DFT results

At the r²SCAN level, a sheet of NiPSe3 [C2/m] (1 layer) (remark: not the ground state) shows a conduction band minimum below the vacuum level of 4.64 eV.
According to PBEsol, the (11-20) surface of CaSnO3 [R-3] (11.0 Å film) has a conduction band minimum below the vacuum level of 4.02 eV.
At the HSE06+D3 level, a sheet of PbMn2I6 [C2/m, No. 12] (2-layer-thick film) shows a conduction band minimum below the vacuum level of 3.06 eV.
At the HSE06+D3 level, a sheet of HfSeH2 [R-3m, No. 166] (1L nanosheet) shows a conduction band minimum below the vacuum level of 4.48 eV.
According to HSE06, a sheet of W2Mo3S9Se (remark: doubtful) has a conduction band minimum below the vacuum level of 3.88 eV.
At the sX-LDA level, the (11-20) surface of CsHSe [R3m] (16.8 Å film) shows a conduction band minimum below the vacuum level of 1.77 eV.
According to HSE06, the (11-20) surface of InGa3P3As [R3m] (4.0 Å film) has a conduction band minimum below the vacuum level of 3.43 eV.
At the LDA level, a sheet of 2H-cadmium diiodide (4-layer-thick film) shows a conduction band minimum below the vacuum level of 4.02 eV.